Calculated properties

Crystal	Space group	Theory	Remark	B/G	Speed of sound (longitudinal) [km s⁻¹]	Transverse acoustic velocity [km s⁻¹]	Debye sound velocity v$_D$ [km s⁻¹]	Characteristic Debye temperature Θ [K]	Amorphous limit of the lattice thermal conductivity [W m-1 K-1]
Pd$_8$Mg$_2$As	P4/mmm, tetragonal	r2SCAN	metallic, and in good metals electrons carry most of the heat	2.94	4.75	2.30	2.58	308	0.83
brownmillerite-type Co$_2$La$_2$O$_5$	-	r²SCAN+U	-	3.09	5.17	2.46	2.77	343	0.97
Al$_2$FeCa$_2$Si$_4$BO$_{16}$	P$\bar{1}$, triclinic	r²SCAN+U	-	1.75	8.14	4.63	5.15	693	2.0
SnInTi$_6$	Pm$\bar{3}$, cubic	r2SCAN	metallic, and in good metals electrons carry most of the heat	1.77	5.78	3.28	3.65	412	0.99